First-principles data

1. Ga$_{3}$SiCN$_{3}$ (space group Pm): DFT (r2SCAN) gallium 4s occupation number per atom 0.7, DOS-weighted average of E − E$_{VBM}$ over occupied Ga 4s states -7.11 eV, gallium 4p occupation number per atom 1.0, DOS-weighted average of E − E$_{VBM}$ over occupied Ga 4p states -3.63 eV, silicon 3p occupation number per atom 1.5, DOS-weighted average of E − E$_{VBM}$ over occupied Si 3p states -5.13 eV
2. La3Pd4In2 (space group C2/m): DFT (r2SCAN) La 5d partial density of states at the Fermi level per eV per La atom 0.81, La 4f partial density of states at the Fermi level per eV per La atom 0.085, Pd 4d partial density of states at the Fermi level per eV per Pd atom 0.22, In 5s partial density of states at the Fermi level per eV per In atom 0.034, In 5p partial density of states at the Fermi level per eV per In atom 0.71
3. K$_{3}$NaZn$_{2}$Sn$_{2}$ (space group Pm): DFT (r2SCAN) potassium 3p occupation number per atom 6.0, DOS-weighted average of E − E$_{VBM}$ over occupied K 3p states -15.22 eV, zinc 3d occupation number per atom 10, DOS-weighted average of E − E$_{VBM}$ over occupied Zn 3d states -7.27 eV, tin 5s occupation number per atom 1.7, DOS-weighted average of E − E$_{VBM}$ over occupied Sn 5s states -6.64 eV
4. Ca2ZnGa6 (space group C2/m): DFT (r2SCAN) real relative permittivity (n² − k²) at 633 nm -12, dielectric loss factor ε″ at 633 nm wavelength 29